## IrCoZn6 in Pmm2
BEEF-vdW results
density of states within about 0.4 eV of the Fermi level: 0.433 states/eV per atom

## Y3Pd2Zn in P-3m1, V_Y⁰ defect (next to 4 Pd and 4 Zn), supercell size: 36 atoms
r2SCAN+SOC results
density of states within about 0.4 eV of the Fermi level: 0.665 states/eV per atom

## CaY2AlO in P4/mmm
r²SCAN results
density of states within about 0.4 eV of the Fermi level: 0.423 states/eV per atom
shear modulus (Hill average): 57.61 GPa
Young's modulus (Hill average): 138.8 GPa
elastic constant C11: 158.7 GPa
elastic constant C12: 49.60 GPa
elastic constant C13: 37.87 GPa

## Zr8CN7 in P4/mmm
HSE06 results
density of states within about 0.4 eV of the Fermi level: 0.258 states/eV per atom